Calculated properties

We ran rev-vdW-DF2 on the band of the bend of SiH bonded to Ge and two Si (2 modes per cell) at the reacting site after the step H* + H* → H2(g) (at two bonded surface atoms (Si-H and Ge-H)) on hydrogen-covered silicon (110) (slab model with a cell area of 1.3 nm²) (remark: not checked against measurements; the product may have lower forms) and found that its per-cell infrared absorption intensity for light polarized normal to the surface is 1.4 km/mol.
When the band of the O-H stretch of hydrogen-bonded OH bonded to Si (the higher in wavenumber of 2 such; one mode per cell) at the reacting site before the step O-H* + SiH3(NiPr2) → O-SiH3* + HNiPr2 on amorphous SiO₂ with a surface OH density of 4.1 nm⁻² (slab model with a cell area of 1.5 nm²) is calculated with DFT-PBEsol (remark: not checked against measurements; one small patch, and a learned potential made the glass), the per-cell infrared absorption intensity for light polarized normal to the surface is 1.6 km/mol.